{"compound": "FeNi2Pd", "space_group": "R3m", "system": "-1% strain applied along the [0001] axis", "method": "WC", "density of states within about 0.2 eV of the Fermi energy [states/eV per atom]": 1.252, "Fermi-surface average of v_F [10⁵ m/s]": 2.517, "spin polarisation in the vicinity of the Fermi level [%]": -71.90, "max. atomic spin moment m_s [μB]": 2.836}
{"compound": "AuNaTe4", "space_group": "P2/c", "system": "at 4 GPa", "method": "HSE06@PBE", "calculated E_g [eV]": 0.65}
{"compound": "Ni3Pt3Sb2", "space_group": "P-4m2", "method": "PET-OMat-S (machine-learned potential)", "incompressibility [GPa]": 171}
{"compound": "Mg2Se3TeZn2", "space_group": "Fmm2", "system": "+1.5% biaxial strain parallel to (001)", "method": "PBE", "lattice parameter a [Å]": 8.561, "unit cell dimension b [Å]": 8.601, "c [Å]": 11.78, "mass per unit volume [g/cm³]": 4.165, "mean distance to the closest neighbouring atom [Å]": 2.559, "shortest bond length from Zn to its first coordination sphere [Å]": 2.511}
{"compound": "MoO12W3", "space_group": "I4mm", "system": "-0.75% biaxial strain parallel to (100)", "method": "PBEsol", "calculated smallest direct gap [eV]": 0.355}
{"compound": "MoSe4W", "space_group": "Pmmn", "system": "+0.5% biaxial strain parallel to (010)", "method": "PBE+D3(BJ)", "remark": "doubtful: the k-points may have missed a band edge, or a crossing of bands", "electron effective mass m* [mₑ]": 0.76}
{"compound": "BaCaTiSnO6", "space_group": "I-4", "method": "PBE", "mean atomic volume [Å3/atom]": 13.1}
{"compound": "monoclinic InSe", "space_group": "C2/m", "system": "+3.6% biaxial strain in the (001) plane, other dimensions held", "method": "r2SCAN+rVV10", "calculated E_g [eV]": 1.03, "experiment": "unstrained InSe (phase not stated): band gap 1.2 eV (approximate)"}